First-principles data

LaAcInN3 (P21/m); r²SCAN + spin-orbit coupling; spin-splitting energy ΔE (VB): 0.00 meV; valence-band spin-splitting constant: 0.00 eV Å; conduction-electron spin splitting: 0.00 meV; spin-splitting coefficient α for conduction electrons: 0.00 eV Å
RbVO2(IO3)2 (P-1); r²SCAN + spin-orbit coupling; spin-splitting energy ΔE (VB): 0.00 meV; valence-band spin-splitting constant: 0.00 eV Å; conduction-electron spin splitting: 0.00 meV; spin-splitting coefficient α for conduction electrons: 0.00 eV Å
Fr2Te5 (C2/m, #12); r²SCAN + spin-orbit coupling; spin-splitting energy ΔE (VB): 0.00 meV; valence-band spin-splitting constant: 0.00 eV Å; conduction-electron spin splitting: 0.00 meV; spin-splitting coefficient α for conduction electrons: 0.00 eV Å
half-Heusler TaCoSn (F-43m); r²SCAN + spin-orbit coupling; spin-splitting energy ΔE (VB): 4 meV; valence-band spin-splitting constant: 0.13 eV Å; conduction-electron spin splitting: 0.00 meV
AuInZrS3 (Cmcm, #63); r²SCAN + spin-orbit coupling; spin-splitting energy ΔE (VB): 0.00 meV; valence-band spin-splitting constant: 0.00 eV Å; conduction-electron spin splitting: 0.00 meV; spin-splitting coefficient α for conduction electrons: 0.00 eV Å
CaBePH (P3m1, #156); r²SCAN + spin-orbit coupling; spin-splitting energy ΔE (VB): 0.00 meV; valence-band spin-splitting constant: 0.06 eV Å; conduction-electron spin splitting: 0.00 meV
CsCd5Cl11 (C2/m, #12); r²SCAN + spin-orbit coupling; spin-splitting energy ΔE (VB): 0.00 meV; valence-band spin-splitting constant: 0.00 eV Å; conduction-electron spin splitting: 0.00 meV; spin-splitting coefficient α for conduction electrons: 0.00 eV Å
K3LuSi3O9 (Pmn21); r²SCAN + spin-orbit coupling; spin-splitting energy ΔE (VB): 12 meV; valence-band spin-splitting constant: 0.09 eV Å; conduction-electron spin splitting: 0.00 meV
cubic Y2O3 (Ia-3); r²SCAN + spin-orbit coupling; spin-splitting energy ΔE (VB): 0.00 meV; valence-band spin-splitting constant: 0.00 eV Å; conduction-electron spin splitting: 0.00 meV; spin-splitting coefficient α for conduction electrons: 0.00 eV Å
GeOSe (Cc, #9); r²SCAN + spin-orbit coupling; spin-splitting energy ΔE (VB): 7 meV; valence-band spin-splitting constant: 0.16 eV Å; conduction-electron spin splitting: 7 meV; spin-splitting coefficient α for conduction electrons: 0.22 eV Å
LiGaSnF6 (P312); r²SCAN + spin-orbit coupling; spin-splitting energy ΔE (VB): 1 meV; conduction-electron spin splitting: 4 meV; spin-splitting coefficient α for conduction electrons: 0.14 eV Å
RaWN3 (C2/m); r²SCAN + spin-orbit coupling; spin-splitting energy ΔE (VB): 0.00 meV; valence-band spin-splitting constant: 0.00 eV Å; conduction-electron spin splitting: 0.00 meV; spin-splitting coefficient α for conduction electrons: 0.00 eV Å
Li8TaNb7O24 (R3, #146); r²SCAN + spin-orbit coupling; spin-splitting energy ΔE (VB): 15 meV; conduction-electron spin splitting: 67 meV
OsGa2 (Fddd, #70); r²SCAN + spin-orbit coupling; spin-splitting energy ΔE (VB): 0.00 meV; valence-band spin-splitting constant: 0.00 eV Å; conduction-electron spin splitting: 0.00 meV; spin-splitting coefficient α for conduction electrons: 0.00 eV Å
HfSnS3 (Pnma, #62); r²SCAN + spin-orbit coupling; spin-splitting energy ΔE (VB): 0.00 meV; valence-band spin-splitting constant: 0.00 eV Å; conduction-electron spin splitting: 0.00 meV; spin-splitting coefficient α for conduction electrons: 0.00 eV Å
Li4OCl2 (I4/mmm, #139); r²SCAN + spin-orbit coupling; spin-splitting energy ΔE (VB): 0.00 meV; valence-band spin-splitting constant: 0.00 eV Å; conduction-electron spin splitting: 0.00 meV; spin-splitting coefficient α for conduction electrons: 0.00 eV Å
Ag2SiS3 (C2/c); r²SCAN + spin-orbit coupling; spin-splitting energy ΔE (VB): 0.00 meV; valence-band spin-splitting constant: 0.00 eV Å; conduction-electron spin splitting: 0.00 meV; spin-splitting coefficient α for conduction electrons: 0.00 eV Å
RbCdGeP2 (P-1, #2); r²SCAN + spin-orbit coupling; spin-splitting energy ΔE (VB): 0.00 meV; valence-band spin-splitting constant: 0.00 eV Å; conduction-electron spin splitting: 0.00 meV; spin-splitting coefficient α for conduction electrons: 0.00 eV Å
Bi6O7Cl3F (Pnma); r²SCAN + spin-orbit coupling; spin-splitting energy ΔE (VB): 0.00 meV; valence-band spin-splitting constant: 0.00 eV Å; conduction-electron spin splitting: 0.00 meV; spin-splitting coefficient α for conduction electrons: 0.00 eV Å
Ba4PbBr10 (Immm, #71); r²SCAN + spin-orbit coupling; spin-splitting energy ΔE (VB): 0.00 meV; valence-band spin-splitting constant: 0.00 eV Å; conduction-electron spin splitting: 0.00 meV; spin-splitting coefficient α for conduction electrons: 0.00 eV Å
copper indium sulfide (Pnma, #62); r²SCAN + spin-orbit coupling; spin-splitting energy ΔE (VB): 0.00 meV; valence-band spin-splitting constant: 0.00 eV Å; conduction-electron spin splitting: 0.00 meV; spin-splitting coefficient α for conduction electrons: 0.00 eV Å
InPSe3S (P1, #1); r²SCAN + spin-orbit coupling; spin-splitting energy ΔE (VB): 3 meV; valence-band spin-splitting constant: 0.15 eV Å; conduction-electron spin splitting: 0.00 meV; spin-splitting coefficient α for conduction electrons: 0.10 eV Å
Rb3AgSe2 (R-3c, #167); r²SCAN + spin-orbit coupling; spin-splitting energy ΔE (VB): 0.00 meV; valence-band spin-splitting constant: 0.00 eV Å; conduction-electron spin splitting: 0.00 meV; spin-splitting coefficient α for conduction electrons: 0.00 eV Å
Fr2TeS2 (Cmc2_1, #36); r²SCAN + spin-orbit coupling; spin-splitting energy ΔE (VB): 4 meV; valence-band spin-splitting constant: 0.06 eV Å; conduction-electron spin splitting: 53 meV
Y2SiI2 (P-3m1); r²SCAN + spin-orbit coupling; spin-splitting energy ΔE (VB): 0.00 meV; valence-band spin-splitting constant: 0.00 eV Å; conduction-electron spin splitting: 0.00 meV; spin-splitting coefficient α for conduction electrons: 0.00 eV Å
CsMgSbTe3 (Cmc2_1, #36); r²SCAN + spin-orbit coupling; spin-splitting energy ΔE (VB): 18 meV; conduction-electron spin splitting: 14 meV; spin-splitting coefficient α for conduction electrons: 0.08 eV Å
Ba2Y2Ge4O13 (C2/c, #15); r²SCAN + spin-orbit coupling; spin-splitting energy ΔE (VB): 0.00 meV; valence-band spin-splitting constant: 0.00 eV Å; conduction-electron spin splitting: 0.00 meV; spin-splitting coefficient α for conduction electrons: 0.00 eV Å
RhAsP (P2_1/c, #14); r²SCAN + spin-orbit coupling; spin-splitting energy ΔE (VB): 0.00 meV; valence-band spin-splitting constant: 0.00 eV Å; conduction-electron spin splitting: 0.00 meV; spin-splitting coefficient α for conduction electrons: 0.00 eV Å
SrPb2MgCl8 (P2/m, #10); r²SCAN + spin-orbit coupling; spin-splitting energy ΔE (VB): 0.00 meV; valence-band spin-splitting constant: 0.00 eV Å; conduction-electron spin splitting: 0.00 meV; spin-splitting coefficient α for conduction electrons: 0.00 eV Å
LiAgPdBr6 (P-31c, #163); r²SCAN + spin-orbit coupling; spin-splitting energy ΔE (VB): 0.00 meV; valence-band spin-splitting constant: 0.00 eV Å; conduction-electron spin splitting: 0.00 meV; spin-splitting coefficient α for conduction electrons: 0.00 eV Å
NaLi3Ti2O6 (C2/m, #12); r²SCAN + spin-orbit coupling; spin-splitting energy ΔE (VB): 0.00 meV; valence-band spin-splitting constant: 0.00 eV Å; conduction-electron spin splitting: 0.00 meV; spin-splitting coefficient α for conduction electrons: 0.00 eV Å
PbCl6F2 (P-1, #2); r²SCAN + spin-orbit coupling; spin-splitting energy ΔE (VB): 0.00 meV; valence-band spin-splitting constant: 0.00 eV Å; conduction-electron spin splitting: 0.00 meV; spin-splitting coefficient α for conduction electrons: 0.00 eV Å